Calculated properties

rev-vdW-DF2 run on atomic Br adsorbed on Si-terminated C49-TiSi2(021) (axes a < c < b) finished: d_min(Br–Si), adsorbate Br to surface Si = 2.34 Å, d_min(Br–Ti), adsorbate Br to surface Ti = 2.73 Å
rev-vdW-DF2 run on atomic Br adsorbed on Si-terminated tetragonal MoSi2(112) precovered with 7.3 Si per nm², 1.24 nm² cell (remark: the surface itself rearranges; the layer rearranges into a lower form than its reference; the search may have missed a lower arrangement of the layer) finished: d_min(Br–Si), adsorbate Br to surface Si = 2.30 Å
vdW-DF2 run on Br2 adsorbed on bare CoSi2(111), ending in a Si-Co-Si trilayer, coverage 0.91 per nm², reacted: split into 2 × Br (on Co and Si), 1 Br-Br bond opened finished: d_min(Br_ads-Si_surf) = 2.44 Å